Calculated properties

Mo (space group Im-3m), shear plane (112), shear direction [11-1], remaining stresses zero; DFT-PBEsol (remark: not checked against measurements; in r2SCAN an instability sets in before the peak); engineering shear strain at the peak stress: 35 %